According to HSE06 with independent particles, CuInGeSe4 (I-4) (wavelength: 228) has an absorption coefficient at 228 nm on HSE06's bands of 90.06 per μm and an electronic permittivity by independent particles on HSE06's bands of 7.27.